Simulation summary

Task: estimate the PBEsol result for a (100) slab of Mn-Fe compound MnFe₆ (No. 12) (film thickness 8.7 Å).
Answer: magnetic moment per atom 2.2 μ_B/atom

Task: estimate the LDA result for La at the Ca position (next to 1 Ge and 3 Si) in Sr₂Ca₂SiGe (No. 31) (1 in every 8 substituted) (remark: doubtful: it includes the strain energy of another functional's geometry).
Answer: substitution energy 0.4 eV